Simulation summary

compound, space group, case, method, remark, result
Al3Sc, Pm-3m, "free-standing 0.43 nm thick (110) film, 3 atomic layers, both faces Al-terminated", r2SCAN meta-GGA, "magnetic here, unlike the bulk, perhaps spuriously", relaxed interlayer distance between layers 1 and 2 from the top 1.404 Å; relaxed interlayer distance between layers 2 and 3 from the top 1.404 Å
TiSi2, Fddd, "free-standing 1.49 nm thick (001) film, with a the shortest axis and c the longest, 7 atomic layers", r2SCAN meta-GGA, -, relaxed interlayer distance between layers 1 and 2 from the top 2.122 Å; relaxed interlayer distance between layers 2 and 3 from the top 2.142 Å; relaxed interlayer distance between layers 3 and 4 from the top 2.120 Å
ZrN, "Fm3̄m, #225", "substrate-free layer, 0.92 nm thick, parallel to the (100) plane, 4 atomic layers", r2SCAN meta-GGA, -, relaxed interlayer distance between layers 1 and 2 from the top 2.249 Å; relaxed interlayer distance between layers 2 and 3 from the top 2.298 Å; relaxed interlayer distance between layers 3 and 4 from the top 2.249 Å
Ru2Si, Pnma, "free-standing 0.44 nm thick (100) film, 10 atomic layers, both faces Ru-terminated and cut 0.18 Å above the next Si layer", r2SCAN meta-GGA, "magnetic here, unlike the bulk, perhaps spuriously", relaxed interlayer distance between layers 1 and 2 from the top 0.291 Å; relaxed interlayer distance between layers 2 and 3 from the top 0.516 Å; optimized spacing between atomic layers 3 and 4 counted from the top surface (negative since the layers have crossed) -0.072 Å
RuAl, "Pm3̄m, #221", "substrate-free layer, 1.05 nm thick, parallel to the (110) plane, 5 atomic layers, with 7.9 Cl atoms/nm² adsorbed in an ordered layer on the top face", r2SCAN meta-GGA, "magnetic here, unlike the bulk, perhaps spuriously", relaxed interlayer distance between layers 1 and 2 from the top 2.036 Å; relaxed interlayer distance between layers 2 and 3 from the top 2.117 Å; relaxed interlayer distance between layers 3 and 4 from the top 2.099 Å
Ir, "Fm3̄m, #225", "substrate-free layer, 0.68 nm thick, parallel to the (110) plane, 5 atomic layers, with 9.5 O atoms/nm² adsorbed in an ordered layer on the top face", r2SCAN meta-GGA, -, relaxed interlayer distance between layers 1 and 2 from the top 1.361 Å; relaxed interlayer distance between layers 2 and 3 from the top 1.276 Å; relaxed interlayer distance between layers 3 and 4 from the top 1.559 Å
Au, Fm-3m, "free-standing 0.73 nm thick (110) film, 5 atomic layers", r2SCAN meta-GGA, -, relaxed interlayer distance between layers 1 and 2 from the top 1.290 Å; relaxed interlayer distance between layers 2 and 3 from the top 1.534 Å; relaxed interlayer distance between layers 3 and 4 from the top 1.534 Å
Ru, "P6₃/mmc, #194", "substrate-free layer, 3.05 nm thick, parallel to the (101̄0) plane, 26 atomic layers, both faces Ru-terminated and cut 0.78 Å above the next layer", r2SCAN meta-GGA, "magnetic here, unlike the bulk, perhaps spuriously", relaxed interlayer distance between layers 1 and 2 from the top 0.686 Å; relaxed interlayer distance between layers 2 and 3 from the top 1.544 Å; relaxed interlayer distance between layers 3 and 4 from the top 0.775 Å
Ag, Fm-3m, "free-standing 1.23 nm thick (100) film, 6 atomic layers", r2SCAN meta-GGA, -, relaxed interlayer distance between layers 1 and 2 from the top 2.010 Å; relaxed interlayer distance between layers 2 and 3 from the top 2.064 Å; relaxed interlayer distance between layers 3 and 4 from the top 2.075 Å
MoP, P-6m2, "free-standing 0.49 nm thick (11-20) film, 3 atomic layers", r2SCAN meta-GGA, -, relaxed interlayer distance between layers 1 and 2 from the top 1.515 Å; relaxed interlayer distance between layers 2 and 3 from the top 1.515 Å
CuAl₂, "I4/mcm, #140", "substrate-free layer, 1.41 nm thick, parallel to the (110) plane, 13 atomic layers, both faces Al-terminated and cut 1.35 Å above the next Al layer", r2SCAN meta-GGA, -, relaxed interlayer distance between layers 1 and 2 from the top 1.264 Å; relaxed interlayer distance between layers 2 and 3 from the top 0.866 Å; relaxed interlayer distance between layers 3 and 4 from the top 0.702 Å
MoSi2, I4/mmm, "free-standing 0.68 nm thick (110) film, 3 atomic layers, with 5.6 H atoms/nm² adsorbed in an ordered layer on the top face", r2SCAN meta-GGA, -, relaxed interlayer distance between layers 1 and 2 from the top 2.263 Å; relaxed interlayer distance between layers 2 and 3 from the top 2.218 Å
TiN, Fm-3m, "free-standing 1.8 nm thick (110) film, 12 atomic layers", r2SCAN meta-GGA, "magnetic here, unlike the bulk, perhaps spuriously", relaxed interlayer distance between layers 1 and 2 from the top 1.333 Å; relaxed interlayer distance between layers 2 and 3 from the top 1.563 Å; relaxed interlayer distance between layers 3 and 4 from the top 1.512 Å
Os, P63/mmc, "free-standing 0.86 nm thick (0001) film, 4 atomic layers", r2SCAN meta-GGA, -, relaxed interlayer distance between layers 1 and 2 from the top 2.085 Å; relaxed interlayer distance between layers 2 and 3 from the top 2.173 Å; relaxed interlayer distance between layers 3 and 4 from the top 2.085 Å
TaAs, "I4₁md, #109", "substrate-free layer, 0.67 nm thick, parallel to the (112) plane, 6 atomic layers, unlike faces with the top one Ta-terminated", r2SCAN meta-GGA, "magnetic here, unlike the bulk, perhaps spuriously", optimized spacing between atomic layers 1 and 2 counted from the top surface (negative since the layers have crossed) -0.167 Å; relaxed interlayer distance between layers 2 and 3 from the top 2.111 Å; relaxed interlayer distance between layers 3 and 4 from the top 0.511 Å
NbAs, "I4₁md, #109", "substrate-free layer, 1.18 nm thick, parallel to the (001) plane, 8 atomic layers, unlike faces with the top one Nb-terminated, with 8.3 N atoms/nm² adsorbed in an ordered layer on the top face", r2SCAN meta-GGA, -, relaxed interlayer distance between layers 1 and 2 from the top 1.217 Å; relaxed interlayer distance between layers 2 and 3 from the top 1.919 Å; relaxed interlayer distance between layers 3 and 4 from the top 0.986 Å